Calculated properties

[r²SCAN+rVV10] Ba3Sn2 (space group R-3): calculated density = 4.87 g/cm^3, formation energy with respect to competing phases = 86 meV atom⁻¹, cohesive energy Ec = 3.47 eV per atom, D(EF) = 0.54 per eV per atom